Ba3Hf2O7 (space group I4/mmm), p-type conduction by HSE06 + spin-orbit coupling => thermoelectric power at 600 K and a carrier density of 1e+18 cm⁻³ 824 uV/K, thermoelectric power at 600 K and a carrier density of 1e+19 cm⁻³ 625 uV/K, thermoelectric power at 600 K and a carrier density of 1e+20 cm⁻³ 427 uV/K, thermoelectric power at 600 K and a carrier density of 1e+21 cm⁻³ 231 uV/K
NaYTiO4 (space group Pbcm), p-type conduction by HSE06 + spin-orbit coupling => thermoelectric power at 600 K and a carrier density of 1e+18 cm⁻³ 669 uV/K, thermoelectric power at 600 K and a carrier density of 1e+19 cm⁻³ 471 uV/K, thermoelectric power at 600 K and a carrier density of 1e+20 cm⁻³ 279 uV/K, thermoelectric power at 600 K and a carrier density of 1e+21 cm⁻³ 140 uV/K
SnSbBS4 (space group P21), electron carriers by HSE06 + spin-orbit coupling => thermoelectric power at 600 K and a carrier density of 1e+18 cm⁻³ -612 uV/K, thermoelectric power at 600 K and a carrier density of 1e+19 cm⁻³ -416 uV/K, thermoelectric power at 600 K and a carrier density of 1e+20 cm⁻³ -233 uV/K, thermoelectric power at 600 K and a carrier density of 1e+21 cm⁻³ -101 uV/K
Zr2Pd2AlSb (space group I-42d), electron carriers by r²SCAN + spin-orbit coupling (remark: The undoped crystal's own electrons and holes change the coefficient by 10 μV/K or more up to 10¹⁸ per cm³ at 600 K and up to 10¹⁹ at 900 K, and the second set's often at heavier doping and lower temperature too. Those values hang on the gap, and on giving electrons and holes the same relaxation time. HSE06 gives these bands a gap of 0.79 eV) => thermoelectric power at 600 K and a carrier density of 1e+18 cm⁻³ -547 uV/K, thermoelectric power at 600 K and a carrier density of 1e+19 cm⁻³ -450 uV/K, thermoelectric power at 600 K and a carrier density of 1e+20 cm⁻³ -258 uV/K, thermoelectric power at 600 K and a carrier density of 1e+21 cm⁻³ -93 uV/K
SrCu2O4 (space group I41/a), p-type conduction by r²SCAN + spin-orbit coupling (remark: The undoped crystal's own electrons and holes change the coefficient by 10 μV/K or more up to 10¹⁸ per cm³ at 600 K and up to 10¹⁹ at 900 K, and the second set's often at heavier doping and lower temperature too. Those values, of which some even have their sign reversed, hang on the gap, and on giving electrons and holes the same relaxation time. r2SCAN usually makes a gap too narrow. HSE06 gives these bands a gap of 2.30 eV; The holes are so heavy that they may hop rather than move in bands, which the calculation assumes) => thermoelectric power at 600 K and a carrier density of 1e+18 cm⁻³ 826 uV/K, thermoelectric power at 600 K and a carrier density of 1e+19 cm⁻³ 687 uV/K, thermoelectric power at 600 K and a carrier density of 1e+20 cm⁻³ 489 uV/K, thermoelectric power at 600 K and a carrier density of 1e+21 cm⁻³ 290 uV/K
half-Heusler TiIrAs, electron carriers by r²SCAN + spin-orbit coupling (remark: The undoped crystal's own electrons and holes change the coefficient by 10 μV/K or more up to 10¹⁸ per cm³ at 900 K, and the second set's often at heavier doping and lower temperature too. Those values hang on the gap, and on giving electrons and holes the same relaxation time. r2SCAN usually makes a gap too narrow. HSE06 gives these bands a gap of 1.42 eV) => thermoelectric power at 600 K and a carrier density of 1e+18 cm⁻³ -688 uV/K, thermoelectric power at 600 K and a carrier density of 1e+19 cm⁻³ -492 uV/K, thermoelectric power at 600 K and a carrier density of 1e+20 cm⁻³ -311 uV/K, thermoelectric power at 600 K and a carrier density of 1e+21 cm⁻³ -171 uV/K
calcium hydroxide (Ca(OH)2) (space group C2/c), electron carriers by r²SCAN + spin-orbit coupling => thermoelectric power at 600 K and a carrier density of 1e+18 cm⁻³ -493 uV/K, thermoelectric power at 600 K and a carrier density of 1e+19 cm⁻³ -297 uV/K, thermoelectric power at 600 K and a carrier density of 1e+20 cm⁻³ -124 uV/K
Ag3Ga(PO4)2 (space group C2/m), electrons by HSE06 + spin-orbit coupling => thermoelectric power at 600 K and a carrier density of 1e+18 cm⁻³ -497 uV/K, thermoelectric power at 600 K and a carrier density of 1e+19 cm⁻³ -301 uV/K, thermoelectric power at 600 K and a carrier density of 1e+20 cm⁻³ -127 uV/K
ZnGa2GeN4 (space group I-42m), electron carriers by r²SCAN + spin-orbit coupling => thermoelectric power at 600 K and a carrier density of 1e+18 cm⁻³ -368 uV/K, thermoelectric power at 600 K and a carrier density of 1e+19 cm⁻³ -182 uV/K, thermoelectric power at 600 K and a carrier density of 1e+20 cm⁻³ -57 uV/K
In2SnTe (space group I-42d), p-type conduction by r²SCAN + spin-orbit coupling (remark: The undoped crystal's own electrons and holes change the coefficient by 10 μV/K or more up to 10¹⁹ per cm³ at 300 K, up to 10¹⁹ at 600 K and up to 10²⁰ at 900 K, and the second set's often at heavier doping and lower temperature too. Those values, of which some even have their sign reversed, hang on the gap, and on giving electrons and holes the same relaxation time. r2SCAN usually makes a gap too narrow. HSE06 gives these bands a gap of 0.19 eV) => thermoelectric power at 600 K and a carrier density of 1e+18 cm⁻³ -47 uV/K, thermoelectric power at 600 K and a carrier density of 1e+19 cm⁻³ 145 uV/K, thermoelectric power at 600 K and a carrier density of 1e+20 cm⁻³ 173 uV/K, thermoelectric power at 600 K and a carrier density of 1e+21 cm⁻³ 69 uV/K
cadmium telluride (CdTe) (space group P6422), electron carriers by r²SCAN + spin-orbit coupling (remark: The undoped crystal's own electrons and holes change the coefficient by 10 μV/K or more up to 10¹⁸ per cm³ at 900 K, and the second set's often at heavier doping and lower temperature too. Those values hang on the gap, and on giving electrons and holes the same relaxation time. r2SCAN usually makes a gap too narrow. HSE06 gives these bands a gap of 0.81 eV) => thermoelectric power at 600 K and a carrier density of 1e+18 cm⁻³ -253 uV/K, thermoelectric power at 600 K and a carrier density of 1e+19 cm⁻³ -100 uV/K
low-temperature monoclinic barium bismuthate (space group P21/c), p-type conduction by r²SCAN + spin-orbit coupling (remark: The undoped crystal's own electrons and holes change the coefficient by 10 μV/K or more up to 10¹⁸ per cm³ at 300 K, up to 10²⁰ at 600 K and up to 10²⁰ at 900 K, and the second set's often at heavier doping and lower temperature too. Those values, of which some even have their sign reversed, hang on the gap, and on giving electrons and holes the same relaxation time. r2SCAN usually makes a gap too narrow. HSE06 gives these bands a gap of 0.60 eV) => thermoelectric power at 600 K and a carrier density of 1e+18 cm⁻³ -42 uV/K, thermoelectric power at 600 K and a carrier density of 1e+19 cm⁻³ 122 uV/K, thermoelectric power at 600 K and a carrier density of 1e+20 cm⁻³ 292 uV/K, thermoelectric power at 600 K and a carrier density of 1e+21 cm⁻³ 110 uV/K
ordered AgIn0.5Al0.5O2 (space group P-3m1), electron carriers by r²SCAN + spin-orbit coupling (remark: The undoped crystal's own electrons and holes change the coefficient by 10 μV/K or more up to 10¹⁸ per cm³ at 900 K, and the second set's often at heavier doping and lower temperature too. Those values hang on the gap, and on giving electrons and holes the same relaxation time. r2SCAN usually makes a gap too narrow. HSE06 gives these bands a gap of 2.03 eV) => thermoelectric power at 600 K and a carrier density of 1e+18 cm⁻³ -466 uV/K, thermoelectric power at 600 K and a carrier density of 1e+19 cm⁻³ -272 uV/K, thermoelectric power at 600 K and a carrier density of 1e+20 cm⁻³ -105 uV/K
SiO2 (space group C2221), holes by HSE06 + spin-orbit coupling => thermoelectric power at 600 K and a carrier density of 1e+18 cm⁻³ 769 uV/K, thermoelectric power at 600 K and a carrier density of 1e+19 cm⁻³ 571 uV/K, thermoelectric power at 600 K and a carrier density of 1e+20 cm⁻³ 373 uV/K, thermoelectric power at 600 K and a carrier density of 1e+21 cm⁻³ 182 uV/K
Mg3WN3 (space group Cmcm), p-type conduction by r²SCAN + spin-orbit coupling (remark: The undoped crystal's own electrons and holes change the coefficient by 10 μV/K or more up to 10²⁰ per cm³ at 300 K, up to 10²⁰ at 600 K and up to 10²¹ at 900 K, and the second set's often at heavier doping and lower temperature too. Those values, of which some even have their sign reversed, hang on the overlap, and on giving electrons and holes the same relaxation time. r2SCAN can close a real gap) => thermoelectric power at 600 K and a carrier density of 1e+18 cm⁻³ -3 uV/K, thermoelectric power at 600 K and a carrier density of 1e+19 cm⁻³ -3 uV/K, thermoelectric power at 600 K and a carrier density of 1e+20 cm⁻³ -2 uV/K, thermoelectric power at 600 K and a carrier density of 1e+21 cm⁻³ -14 uV/K
Mg2TeO5 (space group C2/c), electron carriers by r²SCAN + spin-orbit coupling => thermoelectric power at 600 K and a carrier density of 1e+18 cm⁻³ -486 uV/K, thermoelectric power at 600 K and a carrier density of 1e+19 cm⁻³ -291 uV/K, thermoelectric power at 600 K and a carrier density of 1e+20 cm⁻³ -120 uV/K
Cu3NbSe3S (space group R3m), p-type conduction by HSE06 + spin-orbit coupling => thermoelectric power at 600 K and a carrier density of 1e+18 cm⁻³ 609 uV/K, thermoelectric power at 600 K and a carrier density of 1e+19 cm⁻³ 414 uV/K, thermoelectric power at 600 K and a carrier density of 1e+20 cm⁻³ 242 uV/K, thermoelectric power at 600 K and a carrier density of 1e+21 cm⁻³ 111 uV/K
In2GeS4 (space group C2/m), p-type conduction by HSE06 + spin-orbit coupling => thermoelectric power at 600 K and a carrier density of 1e+18 cm⁻³ 627 uV/K, thermoelectric power at 600 K and a carrier density of 1e+19 cm⁻³ 429 uV/K, thermoelectric power at 600 K and a carrier density of 1e+20 cm⁻³ 237 uV/K, thermoelectric power at 600 K and a carrier density of 1e+21 cm⁻³ 84 uV/K
Cd3Te2S (space group P3m1), electron carriers by HSE06 + spin-orbit coupling => thermoelectric power at 600 K and a carrier density of 1e+18 cm⁻³ -326 uV/K, thermoelectric power at 600 K and a carrier density of 1e+19 cm⁻³ -150 uV/K, thermoelectric power at 600 K and a carrier density of 1e+20 cm⁻³ -50 uV/K
erbium phosphide (ErP) (space group Fm-3m), electron carriers by r²SCAN + spin-orbit coupling (remark: The undoped crystal's own electrons and holes change the coefficient by 10 μV/K or more up to 10²⁰ per cm³ at 300 K, up to 10²⁰ at 600 K and up to 10²¹ at 900 K, and the second set's often at heavier doping and lower temperature too. Those values hang on the overlap, and on giving electrons and holes the same relaxation time. r2SCAN can close a real gap. In the DFT code and without spin-orbit coupling, HSE06 gives these bands no gap) => thermoelectric power at 600 K and a carrier density of 1e+18 cm⁻³ -9 uV/K, thermoelectric power at 600 K and a carrier density of 1e+19 cm⁻³ -9 uV/K, thermoelectric power at 600 K and a carrier density of 1e+20 cm⁻³ -12 uV/K, thermoelectric power at 600 K and a carrier density of 1e+21 cm⁻³ -25 uV/K
Ca3SiO4Br2 (space group P-1), p-type conduction by r²SCAN + spin-orbit coupling => thermoelectric power at 600 K and a carrier density of 1e+18 cm⁻³ 739 uV/K, thermoelectric power at 600 K and a carrier density of 1e+19 cm⁻³ 541 uV/K, thermoelectric power at 600 K and a carrier density of 1e+20 cm⁻³ 344 uV/K, thermoelectric power at 600 K and a carrier density of 1e+21 cm⁻³ 156 uV/K
hexagonal barium bromide (space group P-62m), p-type conduction by HSE06 + spin-orbit coupling => thermoelectric power at 600 K and a carrier density of 1e+18 cm⁻³ 720 uV/K, thermoelectric power at 600 K and a carrier density of 1e+19 cm⁻³ 521 uV/K, thermoelectric power at 600 K and a carrier density of 1e+20 cm⁻³ 324 uV/K, thermoelectric power at 600 K and a carrier density of 1e+21 cm⁻³ 135 uV/K
Ga2AlAsTe3 (space group Cm), electron carriers by HSE06 + spin-orbit coupling => thermoelectric power at 600 K and a carrier density of 1e+18 cm⁻³ -540 uV/K, thermoelectric power at 600 K and a carrier density of 1e+19 cm⁻³ -346 uV/K, thermoelectric power at 600 K and a carrier density of 1e+20 cm⁻³ -176 uV/K, thermoelectric power at 600 K and a carrier density of 1e+21 cm⁻³ -62 uV/K
mullite-type Bi2Al4O9, electron carriers by r²SCAN + spin-orbit coupling => thermoelectric power at 600 K and a carrier density of 1e+18 cm⁻³ -544 uV/K, thermoelectric power at 600 K and a carrier density of 1e+19 cm⁻³ -348 uV/K, thermoelectric power at 600 K and a carrier density of 1e+20 cm⁻³ -167 uV/K, thermoelectric power at 600 K and a carrier density of 1e+21 cm⁻³ -60 uV/K